formula & system & functional & remark & mean Si-H bond length between added atoms and the substrate [Å] & mean Ti-H bond length between added atoms and the substrate [Å] \\
\hline
Si-terminated C54 TiSi2(010) with one adsorbed H atom per cell & cut with its top layer 0.72 Å above the next (Ti) layer, 163 Å² surface cell, with a the shortest axis and c the longest & r2SCAN meta-GGA & the bare face reconstructs in this cell & 1.62 & 1.91 \\